Simulation summary

Q: What does r2SCAN+SOC give for a neutral Bi antisite on the Mg site (4-fold site) in BiPdMg4 (space group C2/c) (24-atom simulation cell)?
A: The density of states within about 0.4 eV of the Fermi energy is 0.317 states/eV per atom.

Task: estimate the TM result for Al8Zr3Y (space group P3m1).
Answer: density of states within about 0.4 eV of the Fermi energy 0.417 states/eV per atom

Q: What does DFT (PBEsol) give for a neutral vacant Zr site in ZrGe (zirconium monogermanide) (space group Cmcm) (24-atom simulation cell)?
A: The density of states within about 0.4 eV of the Fermi energy is 0.402 states/eV per atom.

Q: What does DFT (r2SCAN) give for a Zn-for-Ag substitution in AgPd3Ti2 (space group P4mm) (sublattice concentration 1/4)?
A: The density of states within about 0.4 eV of the Fermi energy is 0.487 states/eV per atom.

Q: What does DFT (r2SCAN) give for Sn2AuPdLa (space group P4/nmm)?
A: The density of states within about 0.4 eV of the Fermi energy is 0.401 states/eV per atom.

Task: estimate the optB88-vdW result for a neutral vacant Ti site in ordered TiTa0.5Nb0.5C2 (space group I4/mmm) (32-atom simulation cell).
Answer: density of states within about 0.4 eV of the Fermi energy 0.293 states/eV per atom

Q: What does BEEF-vdW give for a Sn-for-Zn substitution in Zn3Pd2PtMg3 (space group P-62m) (sublattice concentration 1/9)?
A: The density of states within about 0.4 eV of the Fermi energy is 0.356 states/eV per atom.

Task: estimate the GAM result for a Ga-for-Ti substitution in ordered Zr0.5Ti0.5Se2 (space group P2/m) (sublattice concentration 1/4).
Answer: density of states within about 0.4 eV of the Fermi energy 0.270 states/eV per atom

Task: estimate the r2SCAN+rVV10 result for Hf substituting for Ti (12-fold site) in Ti6Ga2P (space group P-62m) (1 in 18).
Answer: density of states within about 0.4 eV of the Fermi energy 0.853 states/eV per atom

Task: estimate the DFT (r2SCAN) result for CoNbP (space group Pnma).
Answer: density of states within about 0.4 eV of the Fermi energy 0.683 states/eV per atom

Task: estimate the SG4 result for an Ir-for-Mo substitution (site 1 of 2) in delta-molybdenum mononitride (space group P63mc) (12.5% Ir doping).
Answer: density of states within about 0.4 eV of the Fermi energy 0.392 states/eV per atom

Task: estimate the BEEF-vdW result for a Se-for-P substitution (next to 3 Nb and 3 Ti) in Nb3TiC2P2 (space group P3m1) (sublattice concentration 1/8).
Answer: density of states within about 0.4 eV of the Fermi energy 0.322 states/eV per atom

Task: estimate the AM05 result for As substituting for Si (6-fold site) in Pt2Si3 (space group P63/mmc) (1 in 24).
Answer: density of states within about 0.4 eV of the Fermi energy 0.313 states/eV per atom

Task: estimate the DFT (r2SCAN) result for an Ag-for-Sn substitution in D019 SnTi3 (space group P63/mmc) (16.7% Ag doping) (remark: doubtful: the average over energy may be far from the value at the Fermi level itself, and can even change the other way).
Answer: density of states within about 0.4 eV of the Fermi energy 1.076 states/eV per atom

Task: estimate the r2SCAN+SOC result for a neutral vacant Pd site (next to 5 Au, 4 Pd and 3 Sc) in Au5Pd5Sc2 (space group C2/m) (36-atom simulation cell).
Answer: density of states within about 0.4 eV of the Fermi energy 0.313 states/eV per atom

Q: What does r2SCAN+D3(BJ) give for an Ag-for-Pd substitution in Pd4Sc5Si6 (space group Immm) (12.5% Ag doping) (remark: doubtful: the average over energy may be far from the value at the Fermi level itself, and can even change the other way)?
A: The density of states within about 0.4 eV of the Fermi energy is 0.290 states/eV per atom.

Q: What does hybrid DFT (HSE06) give for PdCu2GeSe4 (space group I-42m)?
A: The density of states within about 0.4 eV of the Fermi energy is 0.266 states/eV per atom.

Task: estimate the DFT (r2SCAN) result for Pt5Mo3 (space group Cmmm).
Answer: density of states within about 0.4 eV of the Fermi energy 1.001 states/eV per atom

Q: What does DFT (PBEsol) give for a neutral Cu-on-Sb antisite (site 1 of 3) in Cu11Sb3 (space group Pm) (28-atom cell)?
A: The density of states within about 0.4 eV of the Fermi energy is 0.280 states/eV per atom.

Task: estimate the r2SCAN+rVV10 result for a neutral Al antisite on the Co site in Al4CoTi (space group Amm2) (36-atom simulation cell).
Answer: density of states within about 0.4 eV of the Fermi energy 0.497 states/eV per atom

Task: estimate the DFT (r2SCAN) result for ScV2B6 (space group P6/mmm).
Answer: density of states within about 0.4 eV of the Fermi energy 0.308 states/eV per atom

Q: What does mBEEF give for a Sb-for-Mo substitution (site 1 of 3) in SnMo3S7Te (space group P3m1) (16.7% Sb doping)?
A: The density of states within about 0.4 eV of the Fermi energy is 0.129 states/eV per atom.

Task: estimate the hybrid DFT (HSE06) result for a neutral O interstitial in Zr2Ti3C5 (space group R-3m) (40-atom cell).
Answer: density of states within about 0.4 eV of the Fermi energy 0.112 states/eV per atom

Task: estimate the hybrid DFT (HSE06) result for Al7MgBa2 (space group P-4m2).
Answer: density of states within about 0.4 eV of the Fermi energy 0.231 states/eV per atom